amorphous form of InGaZnO4, In atom (bonded to 5 O; to 4 O without the defect; 3.61 Å from the defect) at an O vacancy (charge 0; the missing O was bonded to 1 In, 1 Ga and 2 Zn; nearest metals Ga at 1.8 Å, In at 2.3 Å, Zn at 2.5 Å, Zn at 2.5 Å and Zn at 3.2 Å) by r2SCAN meta-GGA (remark: such values missed their lab check, which had only other elements; a learned potential made the glass) -> ¹¹⁵In NQCC (C_Q) -270 MHz, asymmetry parameter of the nuclear quadrupole interaction 0.86
a-In–Ga–Zn–O with cation ratio In:Ga:Zn = 4:2:3, In atom (neighbours O at 2.10, 2.16, 2.16, 2.27 and 2.36 Å; H at 1.84 Å; nearest metal Ga at 2.85 Å; 1.84 Å from the defect) at an O vacancy holding two H (charge 0; as two H on metals; the missing O was bonded to 3 In and 1 Zn; nearest metals Zn at 2.1 Å, In at 2.2 Å, In at 2.3 Å, In at 2.5 Å and Zn at 3.1 Å) by r2SCAN meta-GGA (remark: such values missed their lab check, which had only other elements; a learned potential made the glass) -> ¹¹⁵In NQCC (C_Q) -260 MHz, asymmetry parameter of the nuclear quadrupole interaction 0.88
a-In–Ga–Zn–O with cation ratio In:Ga:Zn = 3:2:1, In atom (neighbours O at 2.13, 2.19, 2.20 and 2.30 Å; H at 1.77 Å; nearest metal Ga at 2.92 Å; 1.77 Å from the defect) at an O vacancy holding one H (charge -1; as H on metal; the missing O was bonded to 2 In and 1 Zn; nearest metals In at 2.0 Å, Zn at 2.3 Å, In at 2.5 Å, Ga at 2.8 Å and Ga at 3.4 Å) by LAK on r2SCAN geometries (remark: such values missed their lab check, which had only other elements; a learned potential made the glass; it may ionize in a larger cell; metals trap two of the electrons, and in HSE06 such forms are almost never as stable as charge +1) -> ¹¹⁵In NQCC (C_Q) -314 MHz, asymmetry parameter of the nuclear quadrupole interaction 0.14
a-In–Ga–Zn–O with cation ratio In:Ga:Zn = 2:1:1, In atom (bonded to 5 O; 3.79 Å from the defect) at an O vacancy holding two H (charge +2; as one H on metal and a hydroxyl; the missing O was bonded to 1 In, 1 Ga and 1 Zn; nearest metals Ga at 1.8 Å, Zn at 2.1 Å, In at 2.1 Å, Ga at 3.0 Å and Zn at 3.6 Å) by LAK on r2SCAN geometries (remark: such values missed their lab check, which had only other elements; a learned potential made the glass; includes a lasting rearrangement of the glass) -> ¹¹⁵In NQCC (C_Q) 165 MHz
amorphous In2O3, In atom (bonded to 5 O; 3.79 Å from the defect) at interstitial H (charge -1; as a hydroxyl; nearest metals In at 2.6 Å, In at 2.7 Å, In at 3.0 Å, In at 3.1 Å and In at 3.2 Å) by LAK on r2SCAN geometries (remark: such values missed their lab check, which had only other elements; a learned potential made the glass; it may ionize in a larger cell; metals trap two of the electrons, and in HSE06 such forms are almost never as stable as charge +1; includes a lasting rearrangement of the glass) -> ¹¹⁵In NQCC (C_Q) 199 MHz
a-In–Ga–Zn–O with cation ratio In:Ga:Zn = 4:1:1, In atom (bonded to 6 O; 3.96 Å from the defect) at an O vacancy holding one H (charge +1; as H on metal; the missing O was bonded to 2 In and 2 Ga; nearest metals Ga at 1.8 Å, Ga at 2.0 Å, In at 2.3 Å, In at 2.4 Å and Ga at 3.4 Å) by HSE06 on r2SCAN geometries (remark: such values missed their lab check, which had only other elements; a learned potential made the glass) -> ¹¹⁵In NQCC (C_Q) 219 MHz
amorphous In-Zn oxide (In:Zn = 1:1), In atom (bonded to 5 O; 3.91 Å from the defect) at an O vacancy holding one H (charge +1; as H on metal; the missing O was bonded to 4 In; nearest metals In at 2.1 Å, In at 2.2 Å, In at 2.2 Å, In at 2.4 Å and Zn at 3.5 Å) by r2SCAN meta-GGA (remark: such values missed their lab check, which had only other elements; a learned potential made the glass) -> ¹¹⁵In NQCC (C_Q) 210 MHz, asymmetry parameter of the nuclear quadrupole interaction 0.23
a-In–Ga–Zn–O with cation ratio In:Ga:Zn = 10:1:1, In atom (bonded to 6 O at 2.10 to 2.29 Å), undefected host, quenched structure no. 4 by LAK on r2SCAN geometries (remark: such values missed their lab check, which had only other elements; a learned potential made the glass) -> ¹¹⁵In NQCC (C_Q) -140 MHz